Simulation summary

the reaction CH3CH2OH* → CH3CH2O* + H* on Rh(111) precovered with 1.9 acac per nm² (1.57 nm² cell, acac: acetylacetonate) was studied in optB88-vdW//rev-vdW-DF2 (remark: the same calculation in rev-vdW-DF2 missed its lab check on clean surfaces' barriers; the barrier may be too high, as the path starts above the reactants' lowest state; any barrier to entering the layer is left out), where its transition-state energy referenced to the vapour-phase reactant equals 0.02 eV.

the gas-phase abstraction Cu(Me-amd) + CH3 → Cu(CH3NC(CH2)NCH3) + CH4 (Me-amd: N,N'-dimethylacetamidinate) was studied in ωB97X-D3(BJ), where its Hirshfeld charge q(Cu) in the first product equals 0.38 e, its length of the newly formed C–H bond in the second product equals 1.10 angstrom, its Mayer bond order (MBO) of the newly formed C–H bond in the second product equals 1.00 and its Hirshfeld partial charge q(C) in the second product equals -0.17 e.

the reaction SiF3CH3* → SiF2CH3* + F* on Ni/Si-terminated NiSi(010) (axes b < a < c) was studied in rev-vdW-DF2, where its d(Si–F) at the transition state for the bond being cleaved equals 1.82 angstrom, its TS imaginary mode frequency with a frozen slab (absolute value) equals 124 cm-1, its Q_ads^TS (Bader, net) equals -0.41 e and its zero-point energy contribution to the forward activation barrier equals -0.04 eV.

The Ca(Zr)–V(O) center in monoclinic ZrO2 (space group P21/c, No. 14) (charge -2, on the O site with 3 Zr at 2.05 to 2.16 Å, atom: O with 2 Zr at 1.96 to 2.07 Å and 1 Ca at 2.20 Å, 2.2 Å from the defect) was studied in PBEsol ΔSCF on r²SCAN geometries (remark: such values missed their lab check), where its O 1s binding energy shift with respect to the corresponding site in the pristine bulk equals -0.74 eV and its O 1s XPS chemical shift vs. the mean of all oxygen sites in the defect-free crystal equals -0.96 eV.

Within PBE0-D3(BJ)//ωB97X-D3(BJ), gaseous MgCp(iPr) (name: (cyclopentadienyl)(isopropyl)magnesium) (remark: not checked against measurements; the ion is at best metastable) is found to have an adiabatic electron affinity (AEA) of 0.05 eV and a vertical detachment energy of the anion of 0.50 eV.

Within harmonic transition-state theory on optB88-vdW//rev-vdW-DF2, the dissociation of adsorbed HCOOH into adsorbed COOH and H on I-precovered Mo(110) (5.3 I atoms per nm²) (surface cell area 1.12 nm²) (remark: the same calculation in rev-vdW-DF2 missed its lab check on clean surfaces' barriers; the barrier may be too high, as the path starts above the reactants' lowest state; the layer rearranges into a higher form than its reference, and a lower one may exist) is found to have a log10(k_f/s⁻¹) at 200 °C of 10.1, a log10(k_f/s⁻¹) at 300 °C of 10.7, a log10(k_f/s⁻¹) at 400 °C of 11.1 and a log10(k_rev/s⁻¹) at 300 °C, per site at unit coverages of 4.9.

Within r2SCAN meta-GGA, InP (F-43m) with Hg replacing 3.12% of the In atoms (6.1×10²⁰ cm⁻³) (regular array of uncharged dopant atoms, r2SCAN+rVV10-optimized cell of the undoped host, spin-orbit effects omitted) (remark: not checked against measurements) is found to have a change in VBM energy due to doping, with the host atom cores as reference of 0.116 eV, a band-unfolding weight of the VBM state of 93 %, a Hg character at the top of the valence band of 3.9 %, a ΔE_C on doping (host-core aligned) of 0.034 eV, a conduction-band-edge spectral weight after doping of 100 % and a Hg share of the CB edge of 1.0 %.

An O atom (bonded to 2 Ga and 1 Zn; 3.54 Å from the defect) at interstitial H (charge -1; as H on metal; nearest metals Ga at 1.6 Å, Ga at 3.3 Å, Ga at 3.4 Å, Ga at 3.5 Å and Ga at 3.5 Å) in amorphous oxide of Ga and Zn in the atomic ratio 2:1 was studied in LAK on r²SCAN geometries (remark: such values missed their lab check; a learned potential made the glass; usually not the lowest form at this charge), where its nuclear quadrupole coupling constant C_Q of ¹⁷O equals 4.45 MHz.

Within r²SCAN+rVV10, a surface Ir atom (bonded to H and 9 Ir; 0.1 Å above the adsorbate-free surface's top heavy atom) beside the adsorbed product of the step OH* → O* + H* (earlier: OH is adsorbed alone) on uncovered (111) face of iridium (at a coverage of 0.98/nm²) (remark: the product may have lower forms) is found to have an iridium–hydrogen bond length of 1.58 angstrom, a minimum Ir–Ir bond length of 2.68 angstrom and a largest bonded Ir–Ir distance of 2.77 angstrom.

Lu on Hf's site next to Sc on Hf's site in monoclinic HfO2 (space group P21/c) (charge -1, spin 1/2, about C1 symmetry, nucleus: Sc with 7 O at 2.06 to 2.25 Å, part of the defect, 2.1 Å from the atom with the most spin) was studied in DD-PBE0 on HSE06 geometries (remark: transition-metal guests' couplings missed their lab check; this charge is never the stable one), where its Fermi contact hyperfine coupling of ⁴⁵Sc equals -14.5 MHz and its ⁴⁵Sc dipolar hyperfine coupling constant T (A_∥ = a_iso + 2T) equals 0.46 MHz.

Within LC-ωPBE-D3(BJ)/SMD//B3LYP-D4 with no outer waters and a literature proton hydration energy, the one-electron reduction of [TiF3(H2O)3]⁺ to [TiF3(H2O)3] in aqueous solution (remark: the same calculation in ωB97M-V/SMD missed its lab check; the method's mean absolute error on like measurements is 0.44 V) is found to have a standard reduction potential on the SHE scale of 0.28 V.

Within r²SCAN+rVV10, the etch step (*GeH)(*Si)2Si(OH) + HCl(g) → (*GeH)(*Si)2SiCl + H2O(g) (HCl replacing OH) on Si0.5Ge0.5(100) with each Si–Ge dimer capped by OH at Si and H at Ge, alternating sides along the row (silicon atom with starting bonds of 1.66 Å to oxygen, 2.35 and 2.36 Å to silicon and 2.47 Å to germanium, losing the 1.66 Å bond, 1.22 nm² simulation cell) (remark: one random arrangement of the alloy) is found to have a Si-Cl distance at the transition state (a bond that the reaction forms) of 2.39 Å, a O-H distance at the transition state (a bond that the reaction forms) of 0.98 Å, a scissile Cl–H bond length in the transition structure of 2.17 angstrom and a scissile Si–O bond length in the transition structure of 2.01 angstrom.

substitutional Mg on the Ru site in amorphous Ru50Zr50 (arithmetic mean over sites) was studied in PBEsol on r²SCAN geometries (remark: the same calculation in r2SCAN missed its lab check; a learned potential made the glass; some hops end in hardly any well; some hops differ from the host atom's; sites were chosen for an easy hop of the host's atom), where its Q − Q_self for the vacancy hop, with Ru as the self-diffusing atom (barrier difference less binding) equals -0.24 eV.

The Be(Al)–H(i) center in B3 AlAs (ground-state configuration in each charge state) was studied in DD-r²SCAN (remark: not checked against measurements), where its lowest principal elastic dipole moment at charge 0 (positive sign: defect expands the lattice) equals -1.6 eV, its P_2 (q = 0), elastic dipole tensor eigenvalue with P_1 ≤ P_2 ≤ P_3 (positive for expansion) equals -1.6 eV and its largest eigenvalue of the defect force-dipole tensor at charge 0 (positive when the defect expands the lattice) equals 2.3 eV.

Within BEEF-vdW on rev-vdW-DF2 geometries, an ordered monolayer of the carboxylic acid C5H10O2 (R-COOH → RCOO* + H*, R = butyl, H* on a surface anion) on clean rutile TiO2(110) slab (remark: not checked against measurements; sensitive to the slab's thickness; a small difference, which magnifies errors; at one density or more, not every molecule is bonded to the surface; at one density or more, protons moved, so the layer isn't quite the equation's product) is found to have a ΔE per added molecule (3.49 → 5.23 molecules/nm², ΔE < 0 favorable) of -0.7 eV.

acac adsorbed on Al-terminated θ-CuAl2(001) precovered with 10.9 Al per nm² (1.83 nm² cell, acac: acetylacetonate) was studied in RPBE//rev-vdW-DF2 (remark: the same calculation in rev-vdW-DF2 missed its lab check on clean surfaces; the surface itself rearranges; the layer rearranges into a higher form than its reference, and a lower one may exist), where its E_f [CH4(g)/H2O(g)/H2(g) reference] equals 5.19 eV.

InAs (F-43m) with F on 3.12% of the As sites (5.6×10²⁰ cm⁻³) (periodic array of neutral dopants, at the undoped r2SCAN+rVV10 lattice, site symmetry mm2, no spin-orbit coupling) was studied in TASK on r²SCAN geometries (remark: not checked against measurements), where its conduction electron group velocity as a fraction of the undoped band's at the filling level for one electron per dopant atom, corrected for folding by the dopant superlattice equals 0.90, its conduction-band unfolding weight at the nominal Fermi energy for one electron per impurity equals 75 %, its fraction of conduction-band weight on fluorine at the level one electron per dopant would fill to equals 0.2 % and its contribution of the replaced host atom to the conduction band before doping, at the Fermi level for one electron per dopant equals 1.2 %.

Within HSE06 hybrid DFT, Sc on Si's site next to a vacancy of C in 4H-SiC (space group P63mc) (4H polytype, charge -2, spin 1/2, on the hexagonal site of C and the quasi-cubic site of Si, about Cs symmetry, nucleus: Si with 4 C at 1.88 to 1.89 Å, 5.15 Å from the atom with the most spin, mean of 2 alike) is found to have a local spin population from Voronoi analysis of 0.021 electrons, a PAW-sphere s spin population of the atom of 0.004 electrons, a spin-up minus spin-down p occupation in the atom's PAW sphere of 0.009 electrons and a d contribution to the site's PAW-sphere spin magnetisation of 0.003 electrons.

Within r²SCAN+rVV10, the etch step (*Si)2(*SiH)Si(NH2) + HF(g) → (*Si)(*SiH)SiF(NH2) + *SiH (HF breaking the Si-Si back bond) on Si(100)-(2×1), with one NH2 and one H on each dimer, and every NH2 on the same side of the row (1.18 nm² cell) (remark: not checked against measurements) is found to have a ΔE_ads prior to reaction (< 0 when bound) of -0.80 eV, an energy of reaction (infinitely separated reactants to product) of -0.77 eV and a reaction energy from separated reactants to product at the most favorable site found of -0.95 eV.

the gas-phase dissociation MnCp(CO)2(PF3) → MnCp(CO)(PF3) + CO was studied in r²SCAN-D4//ωB97X-D3(BJ) (remark: not checked against measurements; the double hybrid and the other functionals disagree; a ground state's spin is unsure), where its dissociation energy at 0 K equals 2.57 eV.

AlH3(N(CH3)3) adsorbed on Al-terminated Al3Ta(110) precovered with 17.2 Al per nm² (surface cell area 1.4 nm²) was studied in optB88-vdW//rev-vdW-DF2 (remark: the same calculation in rev-vdW-DF2 missed its lab check on clean surfaces), where its ΔE_ads (negative for stable adsorption) equals -0.74 eV and its weakening of adsorption relative to the clean surface (positive if weaker) equals 0.79 eV.

Er on Ge's site in orthorhombic GeSe was studied in HSE06 hybrid DFT (remark: a further charge may be stable; this method missed its lab check), where its highest stable defect charge state equals 1 e and its lowest thermodynamically stable charge state equals 0.00 e.

An O atom (bonded to 3 In and 1 Zn; 1.81 Å from the defect) at interstitial H (charge -1; as a hydroxyl; nearest metals Zn at 2.3 Å, Zn at 2.4 Å, Zn at 2.5 Å, Zn at 2.6 Å and In at 2.8 Å) in amorphous 2:1:3 indium-gallium-zinc oxide was studied in LAK on r²SCAN geometries (remark: such values missed their lab check; a learned potential made the glass; metals trap two of the electrons, and in HSE06 such forms are almost never as stable as charge +1; includes a lasting rearrangement of the glass; the sign means little, as η is near 1), where its nuclear quadrupole coupling constant C_Q of ¹⁷O equals -1.79 MHz.

the gas-phase ion-pair formation e⁻ + Mg(NEtMe)2 → Mg(NEtMe)⁻ + NEtMe⁺ (rearranged) + e⁻ was studied in ωB97M-V//ωB97X-D3(BJ) (remark: not checked against measurements), where its thermodynamic threshold energy at 0 K equals 7.07 eV.

One impact of a neutral 25 eV H atom on amorphous SiO2 surface with a free OH density of 1.4 nm⁻² (normal impact, in-plane distance from the aim point 0.34 Å for O (depth 0.6 Å) and 1.46 Å for Si (depth 1.2 Å), sample at 0 K, depths referenced to the topmost host atom, negative outward) was studied in r²SCAN molecular dynamics (remark: one trajectory, not a mean; a learned potential made the glass), where its slab KE at t = 0.1 fs equals 0.00 eV, its slab KE at t = 1 fs equals 0.00 eV, its slab KE at t = 2 fs equals 0.00 eV, its slab KE at t = 2.9 fs equals 0.00 eV, its slab KE at t = 3.8 fs equals 0.49 eV and its slab KE at t = 4.1 fs equals 1.60 eV.

Sb on Si's site in Si2N2O (space group Cmc21) (net spin 0 μB at charge -1 and 1 μB at charge -2) was studied in DD-r²SCAN + one-dimensional multiphonon theory with HSE06 coupling (remark: one charge is never the lowest (negative U); the same atoms are lower as another defect; depends on where the coupling is taken; such values missed their lab check badly, and real capture can be far faster), where its direct multiphonon electron capture cross-section at 300 K, charge state -1 equals 2.4e-18 cm².

Within r²SCAN+rVV10, zinc blende AlN with Si on 4.17% of the cation sites and C on 4.17% of the anion sites (stress-free, one quasi-random Al46Si2C2N46 cell) (remark: not checked against measurements) is found to have an energy referenced to the wurtzite polymorph of 46.8 meV per formula unit.

Within DFT (PBEsol), disorder due to antisite defects in CoAl (space group Pm-3m, No. 221) (degree of long-range order 0.00 on a scale from 0 (random) to 1 (ordered), ferromagnetic initial guess) (remark: the lattice partly rebuilt itself on relaxing; a cell changed shape, which a film might not allow) is found to have a crystal density of 5.92 g/cm3 and a relative volume difference from the pristine crystal with the same number of sites (uncertain by 0.5 percentage points or more) of 7.3 %.

Interstitial Au in GeAsSe (space group Pnna) was studied in DD-RSH-CAM (remark: a lower state may be missing; spin-orbit coupling matters here, and is left out; less sure for a partly filled d or f shell; this method missed its lab check), where its transition level (1+/1−) above E_v equals 2.00 eV and its transition level (1+/1−) below E_c equals 0.46 eV.

Within HSE06 hybrid DFT, an O vacancy with added H and F near the interface of amorphous SiO2 on amorphous InGaZnO4 (1.6 Å into the amorphous SiO2 from interface 1) (remark: one site in one model; includes a wider rearrangement of the stack; not checked against measurements) is found to have a defect passivation energy versus isolated H2 and F2 molecules, negative if exothermic, E_F at mid-gap of amorphous InGaZnO4 of -5.44 eV and a reaction energy for defect + HF → passivated defect (negative if exothermic), Fermi level at midgap of amorphous InGaZnO4 of -2.54 eV.

An O atom (of a hydroxyl; neighbours Ga at 1.89 Å (which has 4 O), Ga at 2.05 Å (5 O); H at 0.985 Å; 0.99 Å from the defect) at interstitial H (charge -1; as a hydroxyl; nearest metals Ga at 2.3 Å, Ga at 2.3 Å, Ga at 2.4 Å, Ga at 2.5 Å and Ga at 2.9 Å) in amorphous Ga2O3 was studied in LAK ΔSCF on r²SCAN geometries (remark: a learned potential made the glass; metals trap two of the electrons; includes a lasting rearrangement of the glass; without the cell's charged background, about 0.2 eV higher per unit of positive charge), where its O 1s core-level binding energy shift relative to the O average in the defect-free film equals 1.13 eV.

Within CCSD(T)//ωB97X-D3(BJ), the gas-phase dissociative electron attachment e⁻ + AlMe(dmae) → Al(dmae) + CH3⁻ (dmae: 2-dimethylaminoethoxo) (remark: not checked against measurements) is found to have a thermodynamic threshold energy at 0 K of 1.76 eV.